Simulation summary

The etch step (*O)3SiF + HF(g) → (*O)2SiF2 + *OH (HF breaking the Si-O back bond) on α-cristobalite SiO2(101) with 4.9 F per nm² (1.63 nm² cell) was studied in transition-state theory on HSE06-D3(BJ)//r2SCAN+rVV10 with a CCSD(T) cluster correction (remark: r2SCAN+rVV10 missed its lab check on barriers), where its log10 of the reaction rate per free site in s⁻¹ from the gas phase at 1 Torr and 25 °C equals -17.2, its log10 of the reaction rate per free site in s⁻¹ from the gas phase at 1 Torr and 250 °C equals -8.8, its log10 of the reaction rate per free site in s⁻¹ from the gas phase at 1 Torr and 600 °C equals -4.2 and its log₁₀[k(25 °C)/s⁻¹] for reaction from the adsorbed complex equals -9.8. Within transition-state theory on HSE06-D3(BJ)//r2SCAN+rVV10 with a CCSD(T) cluster correction, the etch step H2O2(g) → H2O (near the surface, with no covalent bond to it) + O (on the site's own Si and its neighbour Si), with the surface's Si-Si parted (the first reaction of H2O2 near the Si-Si back bond of (*O)(*Si)(*SiH)SiH; O inserted in one of its back bonds) on Si(100)-(2×1), with one H on each dimer atom (1.18 nm² cell) (remark: r2SCAN+rVV10 missed its lab check on barriers; another bond may react more easily) is found to have a log10 of the reaction rate per free site (s⁻¹) from the gas at 1 Torr and 25 °C of -8.4, a log10 of the reaction rate per free site (s⁻¹) from the gas at 1 Torr and 250 °C of -3.8, a log10 of the reaction rate per free site (s⁻¹) from the gas at 1 Torr and 600 °C of -1.2, a log10 of the rate coefficient in s⁻¹ for crossing the activation barrier from the adsorbed state, 25 °C of -2.7, a log10 of the rate coefficient in s⁻¹ for crossing the activation barrier from the adsorbed state, 250 °C of 3.8 and a log10 of the rate coefficient in s⁻¹ for crossing the activation barrier from the adsorbed state, 600 °C of 7.2. The reaction Si3H8(g) → SiH(SiH3)2* + H* (dissociative adsorption; SiH(SiH3)2 goes to the Ge atom and H to the Si atom) at the two atoms of one dimer (bare Si and bare Ge) on 2×1-reconstructed Si(001), otherwise H-terminated (A = 2.36 nm² per surface cell) was studied in transition-state theory on ωB97M-V//r2SCAN+rVV10 (remark: r2SCAN+rVV10 missed its lab check on barriers), where its log10 of the reaction rate per free site in s⁻¹ from the gas at 1 Torr and 400 °C equals 2.3, its log10 of the reaction rate per free site in s⁻¹ from the gas at 1 Torr and 600 °C equals 2.0, its log10 of the reaction rate per free site in s⁻¹ from the gas at 1 Torr and 800 °C equals 1.8, its log10 of the reaction rate per free site in s⁻¹ from the gas at 1 Torr and 1000 °C equals 1.7, its lg(k/s⁻¹), adsorbed state → TS, at 400 °C equals 9.0 and its lg(k/s⁻¹), adsorbed state → TS, at 600 °C equals 9.8. Within transition-state theory on HSE06-D3(BJ)//r2SCAN+rVV10 with a ωB97M-V cluster correction, the etch step (*Ge)2GeF2 + H2O(g) → (*Ge)GeF2(OH) + *GeH (H2O breaking the Ge-Ge back bond; once the site has reacted with 1 HF) on (2×1) Ge(100) with one hydrogen atom chemisorbed on each atom of the surface dimers (simulation cell of 1.28 nm²) (remark: r2SCAN+rVV10 missed its lab check on barriers) is found to have a log10 of the reaction rate per free site in s⁻¹ from the gas phase at 1 Torr and 25 °C of -20.2, a log10 of the reaction rate per free site in s⁻¹ from the gas phase at 1 Torr and 250 °C of -10.4, a log10 of the reaction rate per free site in s⁻¹ from the gas phase at 1 Torr and 600 °C of -5.1, a log₁₀[k(25 °C)/s⁻¹] for reaction from the adsorbed complex of -16.1, a log₁₀[k(250 °C)/s⁻¹] for reaction from the adsorbed complex of -4.3 and a log₁₀[k(600 °C)/s⁻¹] for reaction from the adsorbed complex of 2.0. The reaction N-SiH2Cl* + NH2 → N-SiHCl* + NH3 (hydrogen abstraction by a radical; following N-H* + SiH2Cl2 → N-SiH2Cl* + HCl; the grafted Si is bonded to one NH of the surface) on β-Si$_{3}$N$_{4}$(0001) surface with 6.0 NH$_{2}$/nm² and 6.0 NH/nm² (in-plane supercell area of 1.50 nm²) was studied in transition-state theory on r2SCAN+rVV10 (remark: not checked against measurements), where its log10 of the reaction rate per free site (s⁻¹) from the gas phase at 1 Torr and 100 °C equals 4.7, its log10 of the reaction rate per free site (s⁻¹) from the gas phase at 1 Torr and 200 °C equals 4.4, its log10 of the reaction rate per free site (s⁻¹) from the gas phase at 1 Torr and 300 °C equals 4.2, its log10 of the reaction rate per free site (s⁻¹) from the gas phase at 1 Torr and 400 °C equals 4.2, its log10(k$_{f}$/s⁻¹) at 100 °C starting from the adsorbed pre-reaction complex equals 11.1 and its log10(k$_{f}$/s⁻¹) at 200 °C starting from the adsorbed pre-reaction complex equals 11.3.